RPBE run on Sm₄RhCu₃ [No. 25], (001) surface finished: E_ads(O) from RPBE = -2.01 eV, E_ads of CO (RPBE) = -1.25 eV, RPBE adsorption energy of O relative to that of CO = -0.76 eV
RPBE run on Y5Mo2O12 [C2/m], (11-2) surface finished: E_ads(O) from RPBE = -0.36 eV, E_ads(Cl) from RPBE = -1.21 eV, ΔE_O* − ΔE_Cl* (RPBE) = 0.85 eV
RPBE run on Nb₄AlSnC₂ [No. 187], (0001) surface finished: E_ads(O) from RPBE = -2.291 eV
RPBE run on Mn₃Co₄Ge [No. 229], (110) surface, slab: large finished: E_ads(O) from RPBE = -0.875 eV